Calculated properties

Compound & Space group & Case & Functional & Electronic DOS in a window of about ±0.4 eV centered on the Fermi energy [states/eV per atom] \\
\hline
Sc$_{4}$BiAs$_{2}$ & P2$_{1}$/m & Sb atom occupying a Bi lattice site ($\mathrm{Sb_{Bi}}$), 1 of 4 replaced & PBEsol & 0.642 \\